Simulation summary

At the PBEsol level, Zr4NbC4 (I4/m) shows a ρ of 6.80 g/cc, a formation energy ΔE_cp relative to the most competing phases of 57 meV per atom and a density of states at the Fermi energy of 0.53 per eV per atom.

At the an estimate of Ce³⁺'s light (r2SCAN+U ΔSCF and a learned potential's force constants) level, trigonal Ba2TeBr2 (P-3m1) shows an estimated Stokes shift of the Ce³⁺ emission of 0.06 eV and an estimated bandwidth of each component of the Ce³⁺ emission doublet at 300 K of 93 meV.

At the r²SCAN level, ilmenite-type CuVO3 (R-3) shows a ρ of 5.47 g/cc, a formation energy ΔE_cp relative to the most competing phases of -6 meV per atom and a cohesive energy of 5.32 eV atom⁻¹.

According to the study of doping limits (r2SCAN, against HSE06's band edges), perovskite BaSnO3 has a depth of the n-type pinning level below the bottom of the conduction band of -1.80 eV and an E_pin(p-type) − E_VBM of 0.76 eV.

At the r²SCAN level, the (201) facet of monoclinic ordered ZnSiSb1.9375P0.0625 (C2) (remark: may be polar) shows a surface energy of 0.7 J/m^2.

According to r²SCAN, the (110) facet of cubic perovskite CsMgF3 has a surface energy of 0.5 J/m^2.

At the r²SCAN level, orthorhombic Ta-Rh-Ga compound Ta2Rh5Ga (Pbam) shows a spin polarization of the current (negative for minority spin) of 0.00 %, a ħω_p (minimum over directions) of 1.44 eV, a ħω_p (largest principal component) of 2.05 eV, a ρλ of 64.4 10⁻¹⁶ Ω m², a (ρλ)_min (best transport axis) of 43.8 10⁻¹⁶ Ω m² and a ρλ figure of merit along the least favorable axis of 88.4 10⁻¹⁶ Ω m².

At the r²SCAN level, orthorhombic TaMoBC (Cmcm) shows a formation energy of -0.7 eV atom⁻¹.

At the r²SCAN level, triclinic Ca12V7WO32 (calcium vanadium tungsten oxide) (P1) shows a formation energy of -3.0 eV atom⁻¹.

At the r2SCAN+rVV10 level, Ca2Eu2Mg2N (I41/amd) shows a volume per atom of 28 Å³ per atom.

According to the study of a defect (r2SCAN, against HSE06's band edges), interstitial Cl in In6MoO12 (R-3) has an energy of formation of the defect with the Fermi energy at the gap centre, in the growth limit that favours it of 4.14 eV and a formation energy of interstitial Cl at mid-gap, referenced to elemental Cl of 2.94 eV.

At the the study of adsorption in HSE06 (starting from r2SCAN's structures) level, the (100) facet of sulvanite Cu3TaS4 shows a ΔE_H* (HSE06) of 0.91 eV.